DFT results

Zn4MnTe4Se [I-4] was studied in r²SCAN+rVV10 and PBEsol+U (remark: signs depend on the cell's orientation), where its e14 coefficient equals -0.03 C/m², its e15 coefficient equals -0.02 C/m², its e31 coefficient equals -0.01 C/m² and its e36 coefficient equals -0.03 C/m². CdS [R3m] was studied in r²SCAN+rVV10 and r²SCAN (remark: signs depend on the cell's orientation), where its e15 coefficient equals -0.21 C/m², its e22 coefficient equals 0.10 C/m², its e31 coefficient equals -0.25 C/m² and its e33 coefficient equals 0.46 C/m². SnSbF5 [Cc] was studied in r2SCAN (remark: signs depend on the cell's orientation), where its e31 coefficient equals 1.21 C/m², its e32 coefficient equals -0.39 C/m², its e33 coefficient equals 0.02 C/m² and its e35 coefficient equals 0.96 C/m². Within r²SCAN+rVV10 and r²SCAN, LiC5H3O4N2·H2O [P1] (remark: signs depend on the cell's orientation) is found to have an e21 coefficient of 0.13 C/m², an e22 coefficient of 0.08 C/m², an e23 coefficient of -0.08 C/m², an e24 coefficient of -0.13 C/m², an e25 coefficient of -0.10 C/m² and an e26 coefficient of 0.11 C/m². Within r2SCAN, Zr2Pt2AlBi [I-42d] (remark: signs depend on the cell's orientation) is found to have an e14 coefficient of -0.06 C/m² and an e36 coefficient of 0.02 C/m². Within r²SCAN+rVV10 and r²SCAN, ZnGa2Te2S2 [P1] (remark: signs depend on the cell's orientation) is found to have an e11 coefficient of 0.08 C/m², an e12 coefficient of 0.03 C/m², an e13 coefficient of 0.04 C/m², an e14 coefficient of -0.03 C/m², an e15 coefficient of 0.03 C/m² and an e16 coefficient of -0.02 C/m². V2WO8 [Cm] was studied in r2SCAN (remark: signs depend on the cell's orientation), where its e31 coefficient equals 0.14 C/m², its e32 coefficient equals 0.26 C/m², its e33 coefficient equals -0.99 C/m² and its e35 coefficient equals 0.00 C/m². Within r2SCAN, Ga2SeS2 [Cc] (remark: signs depend on the cell's orientation) is found to have an e31 coefficient of -0.09 C/m², an e32 coefficient of -0.20 C/m², an e33 coefficient of 0.20 C/m² and an e35 coefficient of -0.05 C/m². Within r2SCAN, 4H-ZnSe [P6_3mc] (remark: signs depend on the cell's orientation) is found to have an e15 coefficient of -0.02 C/m², an e31 coefficient of -0.03 C/m² and an e33 coefficient of 0.01 C/m². Ag2InAsS4 [P1] was studied in r2SCAN (remark: signs depend on the cell's orientation), where its e31 coefficient equals 0.66 C/m², its e32 coefficient equals -0.25 C/m², its e33 coefficient equals -0.01 C/m², its e34 coefficient equals 0.34 C/m², its e35 coefficient equals 0.60 C/m² and its e36 coefficient equals 0.07 C/m². CuCoTeO6 [Pc] was studied in r²SCAN+U and HSE06 (remark: signs depend on the cell's orientation), where its e31 coefficient equals 0.14 C/m², its e32 coefficient equals 0.17 C/m², its e33 coefficient equals -0.12 C/m² and its e35 coefficient equals -0.05 C/m². Zn4MnS5 [P3m1] was studied in r²SCAN and HSE06 (remark: signs depend on the cell's orientation), where its e15 coefficient equals -0.12 C/m², its e22 coefficient equals -0.02 C/m², its e31 coefficient equals -0.13 C/m² and its e33 coefficient equals 0.17 C/m². Within r2SCAN, SrTaO2N [Cc] (remark: signs depend on the cell's orientation) is found to have an e11 coefficient of -0.79 C/m², an e12 coefficient of -4.16 C/m², an e13 coefficient of -3.08 C/m², an e15 coefficient of 3.80 C/m², an e24 coefficient of 0.38 C/m² and an e26 coefficient of 0.95 C/m². Within r2SCAN, BaAlH5 [Pna2_1] (remark: signs depend on the cell's orientation) is found to have an e15 coefficient of -0.35 C/m², an e24 coefficient of -0.04 C/m², an e31 coefficient of 0.00 C/m², an e32 coefficient of 0.36 C/m² and an e33 coefficient of -0.87 C/m². NiW3(PO4)6 [P1] was studied in r²SCAN+U and HSE06 (remark: signs depend on the cell's orientation), where its e21 coefficient equals 0.14 C/m², its e22 coefficient equals -0.11 C/m², its e23 coefficient equals -0.07 C/m², its e24 coefficient equals 0.21 C/m², its e25 coefficient equals -0.01 C/m² and its e26 coefficient equals -0.06 C/m². Within r²SCAN+rVV10 and r²SCAN, cinnabar HgTe (remark: signs depend on the cell's orientation) is found to have an e11 coefficient of 0.42 C/m² and an e14 coefficient of -0.78 C/m². Within r2SCAN, ordered Hf0.875Zr0.125O2 [P1] (remark: signs depend on the cell's orientation) is found to have an e21 coefficient of 1.39 C/m², an e22 coefficient of 0.59 C/m², an e23 coefficient of 1.32 C/m², an e24 coefficient of 0.00 C/m², an e25 coefficient of 0.02 C/m² and an e26 coefficient of 0.08 C/m². HgBeS2 [Cm] was studied in r2SCAN (remark: signs depend on the cell's orientation), where its e31 coefficient equals -0.02 C/m², its e32 coefficient equals -0.17 C/m², its e33 coefficient equals 0.17 C/m² and its e35 coefficient equals -0.28 C/m². AgIn2SbO6 [R3] was studied in r2SCAN (remark: signs depend on the cell's orientation), where its e11 coefficient equals -0.22 C/m², its e14 coefficient equals 0.14 C/m², its e15 coefficient equals 0.13 C/m², its e22 coefficient equals 0.06 C/m², its e31 coefficient equals -0.05 C/m² and its e33 coefficient equals -0.52 C/m². POF [P2_1] was studied in r²SCAN+rVV10 and r²SCAN (remark: signs depend on the cell's orientation), where its e34 coefficient equals -0.05 C/m² and its e36 coefficient equals 0.15 C/m². Li2B6O9F2 [Cc] was studied in r2SCAN (remark: signs depend on the cell's orientation), where its e11 coefficient equals 0.05 C/m², its e12 coefficient equals 0.30 C/m², its e13 coefficient equals -0.17 C/m², its e15 coefficient equals -0.15 C/m², its e24 coefficient equals -0.03 C/m² and its e26 coefficient equals 0.26 C/m². KZn2(BO3)Cl2 [R32] was studied in r2SCAN (remark: signs depend on the cell's orientation), where its e11 coefficient equals 0.13 C/m² and its e14 coefficient equals -0.02 C/m². β-MnSe was studied in r²SCAN and HSE06 (remark: signs depend on the cell's orientation), where its e14 coefficient equals 0.08 C/m². SrLaGa3O7 [Cmm2] was studied in r2SCAN (remark: signs depend on the cell's orientation), where its e15 coefficient equals -0.51 C/m², its e24 coefficient equals 0.26 C/m², its e31 coefficient equals 0.02 C/m², its e32 coefficient equals 0.19 C/m² and its e33 coefficient equals 0.17 C/m². Cu2HgSiSeS3 [Cm] was studied in r2SCAN (remark: signs depend on the cell's orientation), where its e31 coefficient equals 0.15 C/m², its e32 coefficient equals 0.08 C/m², its e33 coefficient equals 0.07 C/m² and its e35 coefficient equals 0.02 C/m². Within r2SCAN, CaZnO2 [Pna2_1] (remark: signs depend on the cell's orientation) is found to have an e15 coefficient of -0.30 C/m², an e24 coefficient of -0.30 C/m², an e31 coefficient of -0.64 C/m², an e32 coefficient of -0.79 C/m² and an e33 coefficient of 2.25 C/m². Hg3BeTe4 [P-43m] was studied in r²SCAN+rVV10 and r²SCAN (remark: signs depend on the cell's orientation), where its e14 coefficient equals 0.10 C/m². Within r²SCAN+U and HSE06, SrCaCrNbO6 [Pc] (remark: signs depend on the cell's orientation) is found to have an e31 coefficient of -0.05 C/m², an e32 coefficient of 0.01 C/m², an e33 coefficient of 0.02 C/m² and an e35 coefficient of -0.01 C/m². Within r²SCAN+rVV10 and r²SCAN, Cd3BeSe4 [P-43m] (remark: signs depend on the cell's orientation) is found to have an e14 coefficient of 0.16 C/m². Within r²SCAN+U and HSE06, CrSnVO6 [P4_2nm] (remark: signs depend on the cell's orientation) is found to have an e15 coefficient of 0.81 C/m², an e31 coefficient of 1.04 C/m² and an e33 coefficient of -0.18 C/m². ScTi2O5 [Cc] was studied in r²SCAN+U and HSE06 (remark: signs depend on the cell's orientation), where its e11 coefficient equals -0.25 C/m², its e12 coefficient equals -0.27 C/m², its e13 coefficient equals 0.07 C/m², its e15 coefficient equals -0.12 C/m², its e24 coefficient equals 0.09 C/m² and its e26 coefficient equals -0.43 C/m². Bi6TiV2O16 [C2] was studied in r2SCAN (remark: signs depend on the cell's orientation), where its e34 coefficient equals 1.15 C/m² and its e36 coefficient equals -0.66 C/m².